Within GGA-PBEsol, a sheet of ZrSn2Se5S is found to have a mh* (harmonic average over directions) of 0.314 m0 and a mixing energy relative to isostructural ZrSn2S6 and ZrSn2Se6 sheets of -11.43 meV per atom.
A freestanding sheet of WSSe [P-3m1, #164] (1-layer-thick film) was studied in r²SCAN (remark: doubtful), where its mh* (harmonic average over directions) equals 0.442 m0.